{"formula": "SrAc2S2H4", "sg": "No. 139", "xc": "r2SCAN", "wavenumber of the lowest-lying optical phonon at the Brillouin zone centre (negative if imaginary) [cm^-1]": 58.50}
{"formula": "MgSc2Au", "sg": "P4/mmm", "xc": "PBEsol", "bulk modulus B0 [GPa]": 72}
{"formula": "NbNi", "sg": "No. 123", "xc": "TPSS", "mean atomic volume [Å3/atom]": 14.0}
{"formula": "LaCu2InO4", "sg": "No. 164", "case": "(0001)-plane biaxial strain: +3%", "xc": "PBEsol", "remark": "without LO-TO splitting", "highest optical phonon frequency at Γ [cm^-1]": 699}
{"formula": "Al4TeSeS2", "sg": "No. 160", "xc": "r2SCAN+D3(BJ)", "hole effective mass (harmonic mean over directions) [m0]": 0.312}
{"formula": "Mg2ScWSO5", "sg": "P1", "xc": "PET-OMAD-S (machine-learned potential)", "polycrystalline shear wave velocity [km s⁻¹]": 3.182, "elastic-constant Debye temperature TD [K]": 461.1}
{"formula": "Sc4Au3In", "sg": "R-3m", "xc": "LDA", "remark": "doubtful: it includes the strain energy of another functional's geometry", "E_form [eV/atom]": -0.78}
{"formula": "BaSrSbI", "sg": "R3m", "xc": "HISS", "bulk modulus B0 [GPa]": 22}
{"formula": "KAlSeTe", "sg": "No. 24", "xc": "HSE06", "computed minimum direct band gap [eV]": 3.363}
{"formula": "ZrTiV10", "sg": "No. 12", "xc": "LDA", "average DOS within approximately ±0.4 eV of the Fermi level [states/eV per atom]": 1.661}
{"formula": "Mg2AgGaTe4", "sg": "No. 121", "case": "uniaxially strained by +4.5% along [001]", "xc": "TM", "mean atomic volume [Å3/atom]": 31.7}
{"formula": "Hf3RuCd2", "sg": "No. 123", "xc": "LDA", "E_form [eV/atom]": -0.26}